{"compound": "InLaSr", "space_group": "No. 194", "method": "HSE06", "calculated band gap [eV]": 0.00}
{"compound": "Ca5MgSe6", "space_group": "No. 189", "method": "PET-MAD-S 1.6 (machine-learned potential)", "bulk modulus [GPa]": 41}
{"compound": "Ag2Cu3", "space_group": "No. 139", "method": "PBEsol", "lowest optical phonon at the zone centre (negative if imaginary) [cm⁻¹]": 89.99}
{"compound": "AuRu2Y3", "space_group": "No. 123", "method": "rev-vdW-DF2", "remark": "doubtful: it includes the strain energy of another functional's geometry", "energy of formation [eV/atom]": -0.56}
{"compound": "Co6Nb2Ta5", "space_group": "No. 166", "method": "r²SCAN", "calculated band gap [eV]": 0.00}
{"compound": "Ge5Si8Sn3", "space_group": "No. 156", "system": "manganese at the silicon position (site 5 of 8), 1 of 24 replaced", "method": "rev-vdW-DF2", "remark": "doubtful: the moment doesn't fit the electron count, so bands are partly filled on this k-mesh", "net spin moment of the cell [μB]": 3.502, "largest spin moment on one atom [μB]": 3.310}
{"compound": "PtTa2", "space_group": "No. 139", "method": "PET-OMAD-S (machine-learned potential)", "lowest optical phonon at the zone centre (negative if imaginary) [cm⁻¹]": 101.3}
{"compound": "Ca3AgGa3Sn2", "space_group": "P-62m", "system": "(10-10) surface, 18.8 Å film", "method": "MS-B86bl", "remark": "doubtful", "density of states within about 0.2 eV of the Fermi level [states/eV per atom]": 0.396}
{"compound": "(100)-oriented calcium peroxide surface", "space_group": "No. 33", "system": "film thickness 7.0 Å", "method": "r²SCAN", "ionization energy [eV]": 4.61}
{"compound": "BaMnAlIn2", "space_group": "P4/mmm", "method": "HSE06", "remark": "doubtful: the cell and its end members may not have kept one structure", "energy of mixing from BaMnAl3 and BaMnIn3 in the Pm-3m structure [meV/atom]": 241.2}
{"compound": "L21 AlMn2Ti", "method": "r²SCAN-L", "remark": "doubtful", "net moment [μB/atom]": 0.74}
{"compound": "tantalum tetrachloride", "space_group": "No. 12", "system": "antimony at the tantalum position, 1 of 12 replaced", "method": "DD-PBE0", "calculated widest gap near the Fermi level [eV]": 2.512, "calculated gap between filled and empty levels [eV]": 2.512}
{"compound": "Mg2TiAu3", "space_group": "P4/mmm", "system": "(110) surface, 8.9 Å film", "method": "r²SCAN", "net moment [μB/atom]": 0.21}
{"compound": "AlIn2Sc3", "space_group": "No. 123", "method": "rev-vdW-DF2", "density of states within about 0.4 eV of the Fermi level [states/eV per atom]": 0.837}
{"compound": "BaGaGeH", "space_group": "No. 156", "system": "neutral native germanium interstitial, pure-element reservoirs, 36-atom supercell", "method": "LDA", "remark": "doubtful: it includes the strain energy of another functional's geometry", "defect formation energy [eV]": 2.98}
{"compound": "URuB4", "space_group": "Cmmm", "system": "(010) surface, 9.3 Å film", "method": "HISS", "density of states within about 0.2 eV of the Fermi level [states/eV per atom]": 0.207}